HSE06 run on m-hafnium(IV) oxide, Rh_Hf, charge +2, spin 3/2, about C1 symmetry, nucleus: O with 3 Hf at 2.05 to 2.12 Å, 5.18 Å from the atom with the most spin (remark: a lower, rearranged state exists) finished: ¹⁷O principal hyperfine coupling constant (smallest in magnitude) = 0.52 MHz, ¹⁷O HFC principal value Aii (second largest in magnitude) = 0.85 MHz, ¹⁷O HFC principal value Aii (greatest in magnitude) = -13.5 MHz, core correction A1c to the ¹⁷O Fermi-contact hyperfine coupling = 4.04 MHz
HSE06 run on monoclinic zirconium(IV) oxide, (Ca_Zr + Cl_O) complex, charge -2, spin 1/2, on the O site with 3 Zr at a mean 2.09 Å, about C1 symmetry, nucleus: O with 4 Zr at 2.13 to 2.23 Å, 2.16 Å from the atom with the most spin finished: ¹⁷O principal hyperfine coupling constant (smallest in magnitude) = 2.57 MHz, ¹⁷O HFC principal value Aii (second largest in magnitude) = 3.66 MHz, ¹⁷O HFC principal value Aii (greatest in magnitude) = -5.33 MHz, core correction A1c to the ¹⁷O Fermi-contact hyperfine coupling = 0.69 MHz
HSE06 run on corundum (aluminum(III) oxide), Cr_Al, charge +2, spin 1/2, about C1 symmetry, nucleus: O with 1 Cr at 1.78 Å and 3 Al at 1.92 to 2.16 Å, 1.78 Å from the atom with the most spin finished: ¹⁷O principal hyperfine coupling constant (smallest in magnitude) = 4.92 MHz, ¹⁷O HFC principal value Aii (second largest in magnitude) = -21.7 MHz, ¹⁷O HFC principal value Aii (greatest in magnitude) = 29.1 MHz, core correction A1c to the ¹⁷O Fermi-contact hyperfine coupling = -3.81 MHz